Computed values

alpha-quartz SiO2 in P3221, C on Si's site, charge +1, C1 symmetry, local vibrational mode: the highest of 2 by HSE06 at r2SCAN's lattice (remark: its lab check passed, but had no case like this) => harmonic wavenumber 1574 cm-1
diamond cubic Si, C(i)-H(i) complex, charge 0, C1 symmetry, local vibrational mode: the highest of 7, mainly a stretch of C-H by PBEsol at r2SCAN's lattice => harmonic wavenumber (64-site cell, one k-point) 2823 cm-1